Simulation summary

Q: What does r2SCAN give for NbFe8Al3 in P3m1 (remark: metallic, and in good metals electrons carry most of the heat)?
A: The K/G is 1.78, the longitudinal wave speed cL is 6.01 km s⁻¹, the transverse speed of sound is 3.40 km s⁻¹, the mean sound velocity vm is 3.78 km s⁻¹, the θ_Debye is 480 K and the minimum lattice thermal conductivity κ_min is 1.3 W m-1 K-1.

Q: What does r2SCAN+U give for Ti4V(PO4)6 in R-3, No. 148?
A: The K/G is 1.91, the longitudinal wave speed cL is 8.09 km s⁻¹, the transverse speed of sound is 4.49 km s⁻¹, the mean sound velocity vm is 5.00 km s⁻¹, the θ_Debye is 640 K and the minimum lattice thermal conductivity κ_min is 1.8 W m-1 K-1.

Task: estimate the r2SCAN result for Zr3ZnS in Cmcm, No. 63 (remark: metallic, and in good metals electrons carry most of the heat).
Answer: K/G 3.00, longitudinal wave speed cL 5.29 km s⁻¹, transverse speed of sound 2.54 km s⁻¹, mean sound velocity vm 2.86 km s⁻¹, θ_Debye 315 K and minimum lattice thermal conductivity κ_min 0.79 W m-1 K-1

Q: What does r2SCAN+rVV10 give for Ca2LaSe3 in P-3m1, No. 164 (remark: metallic, and in good metals electrons carry most of the heat)?
A: The K/G is 1.62, the longitudinal wave speed cL is 4.79 km s⁻¹, the transverse speed of sound is 2.79 km s⁻¹, the mean sound velocity vm is 3.09 km s⁻¹, the θ_Debye is 309 K and the minimum lattice thermal conductivity κ_min is 0.65 W m-1 K-1.

Task: estimate the r2SCAN result for Ca2Rh2AsP in Pmc21, No. 26 (remark: metallic, and in good metals electrons carry most of the heat).
Answer: K/G 2.40, longitudinal wave speed cL 5.12 km s⁻¹, transverse speed of sound 2.65 km s⁻¹, mean sound velocity vm 2.97 km s⁻¹, θ_Debye 325 K and minimum lattice thermal conductivity κ_min 0.79 W m-1 K-1

Q: What does r2SCAN+U give for NiCrO4 in Cmcm, No. 63?
A: The K/G is 1.58, the longitudinal wave speed cL is 6.12 km s⁻¹, the transverse speed of sound is 3.58 km s⁻¹, the mean sound velocity vm is 3.97 km s⁻¹, the θ_Debye is 523 K and the minimum lattice thermal conductivity κ_min is 1.4 W m-1 K-1.

Task: estimate the r2SCAN+rVV10 result for Sr2ZrSe4 in Pbam, No. 55.
Answer: K/G 1.90, longitudinal wave speed cL 4.16 km s⁻¹, transverse speed of sound 2.32 km s⁻¹, mean sound velocity vm 2.58 km s⁻¹, θ_Debye 253 K and minimum lattice thermal conductivity κ_min 0.53 W m-1 K-1

Task: estimate the r2SCAN result for Sr3Pt8Au in R3m, No. 160 (remark: metallic, and in good metals electrons carry most of the heat).
Answer: K/G 2.52, longitudinal wave speed cL 3.85 km s⁻¹, transverse speed of sound 1.96 km s⁻¹, mean sound velocity vm 2.19 km s⁻¹, θ_Debye 244 K and minimum lattice thermal conductivity κ_min 0.60 W m-1 K-1

Q: What does r2SCAN+U give for MnAl2TeO8 in Cmmm, No. 65?
A: The K/G is 1.59, the longitudinal wave speed cL is 8.77 km s⁻¹, the transverse speed of sound is 5.12 km s⁻¹, the mean sound velocity vm is 5.68 km s⁻¹, the θ_Debye is 796 K and the minimum lattice thermal conductivity κ_min is 2.3 W m-1 K-1.

Q: What does r2SCAN give for Sc10Ge4N3 in I4/mmm, No. 139 (remark: metallic, and in good metals electrons carry most of the heat)?
A: The K/G is 1.52, the longitudinal wave speed cL is 6.91 km s⁻¹, the transverse speed of sound is 4.09 km s⁻¹, the mean sound velocity vm is 4.53 km s⁻¹, the θ_Debye is 522 K and the minimum lattice thermal conductivity κ_min is 1.3 W m-1 K-1.

Q: What does r2SCAN give for GaAl7O12 in R-3, No. 148?
A: The K/G is 1.64, the longitudinal wave speed cL is 10.3 km s⁻¹, the transverse speed of sound is 5.98 km s⁻¹, the mean sound velocity vm is 6.64 km s⁻¹, the θ_Debye is 963 K and the minimum lattice thermal conductivity κ_min is 2.9 W m-1 K-1.

Task: estimate the r2SCAN+rVV10 result for SrBiAs in P21/m (remark: metallic, and in good metals electrons carry most of the heat).
Answer: K/G 1.77, longitudinal wave speed cL 3.15 km s⁻¹, transverse speed of sound 1.79 km s⁻¹, mean sound velocity vm 1.99 km s⁻¹, θ_Debye 190 K and minimum lattice thermal conductivity κ_min 0.39 W m-1 K-1